{"formula": "reaction Al(N(CH3)2)2(acac)* → Al(N(CH3)2)(acac)* + N(CH3)2* on Al-terminated NiAl(100)", "case": "acac: acetylacetonate", "xc": "harmonic transition-state theory on optB88-vdW//rev-vdW-DF2", "remark": "the same calculation in rev-vdW-DF2 missed its lab check on barriers", "log10 of the forward rate constant in s⁻¹ (200 °C)": 7.5, "log10 of the forward rate constant in s⁻¹ (300 °C)": 8.5, "log10 of the forward rate constant in s⁻¹ (400 °C)": 9.2, "log10 of the backward rate constant in s⁻¹ (300 °C, per site at unit coverages)": 4.7, "log10 of the reaction probability per collision from the gas (300 °C)": 0.0}
{"formula": "the reaction cyclo[CH2CH2CHCHCH2CHCHCH]* + O* → cyclo[CCHCH2CH2CHCHCH2CH]* + OH* on Pt(111)", "xc": "harmonic transition-state theory on RPBE//rev-vdW-DF2", "log10 of the forward rate constant in s⁻¹ (200 °C, per site at unit coverages)": -2.7, "log10 of the forward rate constant in s⁻¹ (300 °C, per site at unit coverages)": 0.1, "log10 of the forward rate constant in s⁻¹ (400 °C, per site at unit coverages)": 2.1, "log10 of the backward rate constant in s⁻¹ (300 °C, per site at unit coverages)": -0.1}